DFT results

Formula; Symmetry; System; Theory; Remark; Result
Sr3Hf2ZrO9; P4/mmm, no. 123; -; PBEsol; doubtful; hole mass (harmonic mean over directions) 1.223 m_e
Ga5AlN6; P31m, no. 157; ε_biax = +1.5% in the (0001) plane, all other strains zero; PBEsol; -; computed smallest direct gap 1.840 eV
Mg2Cd2CaZnO6; Cm, no. 8; -; PBEsol; doubtful; "mean electronic relative permittivity 4.273; long-wavelength refractive index (mean over directions) 2.067"
Ta5MoC6; C2/m, no. 12; [010]–[001] shear strain: +3.6%; LAK; -; computed band gap 0.00 eV
Ni4SiGe3; Pm, no. 6; (001) in-plane biaxial strain of +2%; PBE; -; "longest distance from Ge to its first shell of neighbours 2.902 Å; strain normal to the (001) plane -2.006 %"
ZrNiSi2; P4/mmm, no. 123; at the lattice parameters of TiNiSi2; PBE; -; "mean distance to the nearest neighbour 2.600 Å; mean distance from the Zr site to its 12 nearest neighbours 2.632 Å"
MgBrI; P3m1, no. 156; -0.8% [11-20] uniaxial strain; GW (G0W0 from PBE); -; computed smallest direct gap 4.824 eV
In3Cu5O4; C2/m, no. 12; under 20 GPa pressure; MACE-MPA-0 (machine-learned potential); -; volume 12.4 Å³ per atom
Fe2SeTe; P4mm, no. 99; (001) in-plane biaxial strain of -3.6%; rev-vdW-DF2; -; magnetic moment 0.93 μB per atom
hafnium titanate; Pmn2_1, no. 31; under 2 GPa pressure; PBE; -; hole mass (harmonic mean over directions) 2.072 m_e
Fe6PtGe; P4/mmm; -0.8% uniaxial strain along [001]; SevenNet-l3i5 (machine-learned potential); doubtful: it relaxed to a cell whose proportions differ from the given one's by over 8%; "energy relative to the unstrained cell 0.130 meV/atom; uniaxial stress, positive in tension -0.383 GPa"
Mg2Zn2TeSe3; Fmm2, no. 42; -; PBEsol; -; computed smallest direct gap 1.423 eV